## ZnO-doped GeO2 glass (11 mol% ZnO)
r2SCAN meta-GGA results
remark: a learned potential made the glass
static dielectric constant: 6.50

## HfO2-Y2O3-MgO-Al2O3 glass (molar ratio 70.9:10.9:14.9:3.4)
r2SCAN+rVV10 results
remark: a learned potential made the glass
mass density ρm: 7.753 g/cm3
tensile modulus: 141 GPa
avg. CN of cations: 6.05
average nearest-neighbor bond length: 2.124 Å
formation energy: -3.66 eV/atom

## Al2O3-Y2O3-ZrO2 glass (molar ratio 52.2:24.8:23)
r2SCAN with HSE06's shift results
remark: a learned potential made the glass
calculated Tauc gap: 5.61 eV
refractive index at a wavelength of 633 nm: 1.836

## Y2O3-Ta2O5-TiO2 glass (molar ratio 56.1:30.8:13.1)
r2SCAN+rVV10 results
remark: a learned potential made the glass
mass density ρm: 6.334 g/cm3
tensile modulus: 112 GPa
avg. CN of cations: 6.36
average nearest-neighbor bond length: 2.193 Å
formation energy: -3.56 eV/atom

## amorphous Sn44Al32In24 oxide
r2SCAN with HSE06's shift results
remark: a learned potential made the glass
calculated Tauc gap: 2.84 eV
refractive index at a wavelength of 633 nm: 1.958

## SnO2-In2O3-SiO2 glass (molar ratio 59.6:17:23.4)
r2SCAN meta-GGA results
remark: a learned potential made the glass
static dielectric constant: 12.5

## amorphous Si51La30Zr19 oxynitride with 35% N
r2SCAN+rVV10 results
remark: a learned potential made the glass
mass density ρm: 4.601 g/cm3
tensile modulus: 103 GPa
avg. CN of cations: 5.27
average nearest-neighbor bond length: 2.130 Å
formation energy: -2.66 eV/atom

## La2O3-ZrO2-MgO-HfO2 glass (molar ratio 19:34.5:25:21.4)
r2SCAN meta-GGA results
remark: a learned potential made the glass
static dielectric constant: 21.4

## In2O3-Al2O3-ZnO glass (molar ratio 57.1:21.4:21.4)
r2SCAN with HSE06's shift results
remark: a learned potential made the glass
refractive index at a wavelength of 633 nm: 2.024

## ZnO-SiO2-SnO2-In2O3 glass (molar ratio 53.4:28.3:13.6:4.7)
r2SCAN with HSE06's shift results
remark: a learned potential made the glass
refractive index at a wavelength of 633 nm: 1.846

## ZnO-In2O3-WO3-SnO2 glass (molar ratio 45:18.3:23.7:13)
r2SCAN with HSE06's shift results
remark: a learned potential made the glass
calculated Tauc gap: 3.47 eV
refractive index at a wavelength of 633 nm: 2.077

## Ge32Te28Se22As18 glass
r2SCAN with HSE06's shift results
remark: a learned potential made the glass; this method failed a lab check: Tauc gap, between like materials
calculated Tauc gap: 0.694 eV

## Ni58N18Pd18P6 glass
r2SCAN meta-GGA results
remark: a learned potential made the glass
mass density ρm: 8.419 g/cm3
average CN: 10.3
average nearest-neighbor bond length: 2.463 Å
formation energy: 0.0294 eV/atom

## In2O3-GeO2-Ga2O3 glass (molar ratio 50:46.2:3.8)
r2SCAN with HSE06's shift results
remark: a learned potential made the glass
refractive index at a wavelength of 633 nm: 2.011

## Al0.51La0.37Ba0.12O0.84N0.4 glass
r2SCAN+rVV10 results
remark: a learned potential made the glass
mass density ρm: 4.873 g/cm3
tensile modulus: 91.2 GPa
avg. CN of cations: 5.17
average nearest-neighbor bond length: 2.284 Å
formation energy: -2.71 eV/atom

## amorphous Si83La12Ti5 oxide
r2SCAN+rVV10 results
remark: a learned potential made the glass
mass density ρm: 2.871 g/cm3
tensile modulus: 66.3 GPa
avg. CN of cations: 4.27
average nearest-neighbor bond length: 1.778 Å
formation energy: -3.08 eV/atom

## Y2O3-HfO2-ZrO2 glass (molar ratio 24.2:38.5:37.3)
r2SCAN meta-GGA results
remark: a learned potential made the glass
static dielectric constant: 22.2

## Se50Te35Ge15 glass
r2SCAN+rVV10 results
remark: a learned potential made the glass
mass density ρm: 4.802 g/cm3
tensile modulus: 15.1 GPa
average CN: 2.36
average nearest-neighbor bond length: 2.512 Å
formation energy: -0.0378 eV/atom

## Te36Sb34Se30 glass
r2SCAN+rVV10 results
remark: a learned potential made the glass
mass density ρm: 5.607 g/cm3
tensile modulus: 21.1 GPa
average CN: 2.57
average nearest-neighbor bond length: 2.775 Å
formation energy: -0.0743 eV/atom

## amorphous Sb27In15Se58
r2SCAN with HSE06's shift results
remark: a learned potential made the glass; this method failed a lab check: Tauc gap, between like materials
calculated Tauc gap: 1.26 eV

## Fe66B34 glass
r2SCAN meta-GGA results
remark: a learned potential made the glass
mass density ρm: 7.085 g/cm3
average CN: 12.0
average nearest-neighbor bond length: 2.388 Å
formation energy: -0.0525 eV/atom

## Se40As31Ga29 glass
r2SCAN with HSE06's shift results
remark: a learned potential made the glass
refractive index at a wavelength of 1550 nm: 2.928

## amorphous Zn60Ga28In12 oxide
r2SCAN+rVV10 results
remark: a learned potential made the glass
mass density ρm: 5.648 g/cm3
tensile modulus: 94.5 GPa
avg. CN of cations: 4.44
average nearest-neighbor bond length: 1.982 Å
formation energy: -1.72 eV/atom

## Si0.92H0.08 glass (density 2.230 g/cm³)
r2SCAN+rVV10 results
remark: a learned potential made the glass
tensile modulus: 105 GPa
average nearest-neighbor bond length: 2.353 Å
formation energy: 0.261 eV/atom
P: 0.35 GPa

## Si0.59B0.41O0.68N0.74 glass
r2SCAN with HSE06's shift results
remark: a learned potential made the glass
calculated Tauc gap: 5.20 eV
refractive index at a wavelength of 633 nm: 1.729

## Al2O3-HfO2 glass (molar ratio 53.8:46.2)
r2SCAN+rVV10 results
remark: a learned potential made the glass
mass density ρm: 5.486 g/cm3
tensile modulus: 153 GPa
avg. CN of cations: 5.11
average nearest-neighbor bond length: 1.920 Å
formation energy: -3.38 eV/atom

## SiO2-P2O5-ZrO2 glass (molar ratio 64.7:17.6:17.6)
r2SCAN with HSE06's shift results
remark: a learned potential made the glass
calculated Tauc gap: 6.18 eV
refractive index at a wavelength of 633 nm: 1.570

## Hf0.67Si0.23Al0.1O1.19N0.51 glass
r2SCAN+rVV10 results
remark: a learned potential made the glass
mass density ρm: 7.851 g/cm3
tensile modulus: 155 GPa
avg. CN of cations: 5.46
average nearest-neighbor bond length: 2.025 Å
formation energy: -2.87 eV/atom

## Hf0.53Zr0.47O2 glass
r2SCAN with HSE06's shift results
remark: a learned potential made the glass
calculated Tauc gap: 5.16 eV
refractive index at a wavelength of 633 nm: 2.145

## amorphous Ge23Sb11Se66
r2SCAN+rVV10 results
remark: a learned potential made the glass
mass density ρm: 4.402 g/cm3
tensile modulus: 15.8 GPa
average CN: 2.58
average nearest-neighbor bond length: 2.443 Å
formation energy: -0.196 eV/atom

## SiO2-CaO glass (molar ratio 62:38)
r2SCAN+rVV10 results
remark: a learned potential made the glass
mass density ρm: 2.703 g/cm3
tensile modulus: 70.1 GPa
avg. CN of cations: 4.84
average nearest-neighbor bond length: 2.007 Å
formation energy: -3.14 eV/atom

## Se29Sb28Te27Ge16 glass
r2SCAN with HSE06's shift results
remark: a learned potential made the glass; this method failed a lab check: Tauc gap, between like materials
calculated Tauc gap: 0.774 eV